* LaIrZn11 in P-1, no. 2, neutral oxygen interstitial defect (O_i), relative to the pure elements, supercell of 26 atoms: r2SCAN energy of formation -2.6 eV
* Ba2Cu3NiP8 in P-4m2, no. 115: PBEsol mean atomic volume 18 Å³/atom